Calculated properties

Formula, Space group, System, Theory, Result
InGaSeTe, R3m, "sheet, 2 layers", PBE+D3(BJ), cleavage energy 0.32 J/m²
ordered Al0.75In0.25As, "P-43m, #215", -, GFN1-xTB (tight binding), energy of mixing from InAs and AlAs in the F-43m structure -197.6 meV/atom